Calculated properties

- amorphous InGaZnO4, In atom (bonded to 6 O; 3.08 Å from the defect) at interstitial H (charge -1; as a hydroxyl; nearest metals Ga at 2.3 Å, Ga at 2.5 Å, Zn at 2.8 Å, In at 2.9 Å and In at 3.0 Å): LAK on r2SCAN geometries (remark: such values missed their lab check, which had only other elements; a learned potential made the glass; it may ionize in a larger cell; metals trap two of the electrons, and in HSE06 such forms are almost never as stable as charge +1; includes a lasting rearrangement of the glass) C_Q (e²qQ/h) of ¹¹⁵In -200 MHz
- amorphous In-Ga-Zn oxide (In:Ga:Zn = 3:1:1), In atom (bonded to 6 O; 3.39 Å from the defect) at an O vacancy (charge +2; the missing O was bonded to 4 In; nearest metals In at 2.4 Å, Ga at 2.4 Å, In at 2.6 Å, In at 2.7 Å and In at 2.7 Å): HSE06 on r2SCAN geometries (remark: such values missed their lab check, which had only other elements; a learned potential made the glass; the structure isn't a minimum in HSE06) C_Q (e²qQ/h) of ¹¹⁵In 185 MHz
- amorphous form of In2O3, In atom (bonded to 5 O; 3.90 Å from the defect) at an O vacancy (charge +2; the missing O was bonded to 3 In; nearest metals In at 2.5 Å, In at 2.9 Å, In at 3.2 Å, In at 3.6 Å and In at 3.8 Å): LAK on r2SCAN geometries (remark: such values missed their lab check, which had only other elements; a learned potential made the glass; includes a lasting rearrangement of the glass) C_Q (e²qQ/h) of ¹¹⁵In -209 MHz
- amorphous multicomponent oxide with In, Ga and Zn cations in a mole ratio of 3:1:2, In atom (bonded to 6 O; 3.29 Å from the defect) at an O vacancy (charge 0; the missing O was bonded to 2 In and 1 Ga; nearest metals In at 1.7 Å, In at 1.9 Å, Ga at 2.3 Å, In at 3.3 Å and In at 3.7 Å): HSE06 on r2SCAN geometries (remark: such values missed their lab check, which had only other elements; a learned potential made the glass; it may ionize in a larger cell) C_Q (e²qQ/h) of ¹¹⁵In -125 MHz